DFT results

1. ZnAg2Mg2Sc5 (P4/mbm): DFT (r2SCAN) mean Bader charge (Sc) 1.27 e, mean Bader charge (Mg) 0.56 e, mean Bader charge (Ag) -2.46 e, mean Bader charge (Zn) -2.55 e
2. GaPtZrSc (Amm2): DFT (r2SCAN) mean Bader charge (Sc) 1.63 e, mean Bader charge (Zr) 1.50 e, mean Bader charge (Pt) -2.00 e, mean Bader charge (Ga) -1.13 e